| Compound | System | Functional | Remark | Result |
|---|---|---|---|---|
| NMe3 adsorbed on bare cubic TaN(100), distorted | non-dissociative adsorption, θ = 0.65 nm⁻² | r2SCAN+rVV10 | the thin slab distorts; the surface is metastable, as it has a lower form | deformation energy of the surface 0.16 eV; deformation energy of the adsorbate 0.06 eV; interaction energy of the deformed adsorbate and surface -1.66 eV; nonlocal dispersion term of the adsorption energy -0.47 eV |
| PH3 on the α-cristobalite SiO2(101) facet with 4.9 Si–CH3 moieties per nm² | non-dissociative adsorption, θ = 0.61 nm⁻² | r2SCAN+rVV10 | - | deformation energy of the surface 0.00 eV; deformation energy of the adsorbate 0.00 eV; interaction energy of the deformed adsorbate and surface -0.18 eV; nonlocal dispersion term of the adsorption energy -0.11 eV; zero-point energy change on adsorption 0.03 eV; highest harmonic wavenumber of the adsorbate 2412 cm-1 |
| ZnEt2 adsorbed on fluorinated bixbyite Y2O3(111), with 3.1 bridging F per nm² | non-dissociative adsorption, θ = 0.52 nm⁻² | r2SCAN+rVV10 | - | deformation energy of the surface 0.19 eV; deformation energy of the adsorbate 0.42 eV; interaction energy of the deformed adsorbate and surface -1.99 eV; nonlocal dispersion term of the adsorption energy -0.48 eV |
| AsH3 adsorbed on amorphous Al2O3 with 7.2 OH per nm² | coverage 0.90 per nm², intact | r2SCAN+rVV10 | one small patch, and a learned potential made the glass; the surface is metastable, as it has a lower form | deformation energy of the surface 0.03 eV; deformation energy of the adsorbate 0.01 eV; interaction energy of the deformed adsorbate and surface -0.44 eV; nonlocal dispersion term of the adsorption energy -0.15 eV; zero-point energy change on adsorption 0.05 eV; highest harmonic wavenumber of the adsorbate 2234 cm-1 |